First-principles data

At the r2SCAN level, the recoil ejection of Cl from the surface of H/Si(100)-(2×1) (1 H per dimer atom, then H → Cl at 6.8 nm⁻²) (Cl recoil perpendicular to and away from the surface, outermost site, 1 Cl–Si surface bond, cell area 1.18 nm², 0 K) (remark: this method missed its lab check on differences between elements' cohesive energies) shows an unrelaxed removal energy of neutral Cl (all atoms fixed) of 4.07 eV.
At the r2SCAN+rVV10 on r2SCAN geometries level, the recoil ejection of H from the surface of hydrogen-terminated Si0.5Ge0.5 (100)-(2×1) with singly capped dimer atoms, modified by adding 0.8 × 10¹⁴ cm⁻² of HF (H recoil perpendicular to and away from the surface, outermost site, 1 H–Ge surface bond, cell area 1.22 nm², 0 K) (remark: not checked against measurements) shows an unrelaxed removal energy of neutral H (all atoms fixed) of 3.19 eV.
At the HSE06 on r2SCAN geometries level, the recoil ejection of O from the surface of Cl/SiO2(101) (α-cristobalite, Cl coverage 4.9 nm⁻²) (PKA: O with 2 O–Si bonds to the surface, depth from topmost atom: 1.87 Å, direction: outward normal, cell: 1.63 nm², temperature: 0 K) (remark: not checked against measurements) shows an unrelaxed removal energy of neutral O (all atoms fixed) of 9.16 eV.
At the HSE06 on r2SCAN geometries level, the recoil ejection of H from the surface of β-Si3N4(10-10) with 4.5 NH2 and 4.5 NH per nm² (kick along the outward normal to the H atom, which has 1 H-N bond to the surface and is outermost, 1.32 nm² cell at 0 K) (remark: not checked against measurements) shows an unrelaxed removal energy of neutral H (all atoms fixed) of 4.88 eV.
According to RPBE on r2SCAN geometries, the recoil ejection of O from the surface of initially bare TiN(100), then modified (added O: 2.8 per nm²) (kick along the outward normal to the O atom, which has 1 O-Ti bond to the surface and is outermost, 0.71 nm² cell at 0 K) (remark: not checked against measurements) has an unrelaxed removal energy of neutral O (all atoms fixed) of 7.02 eV.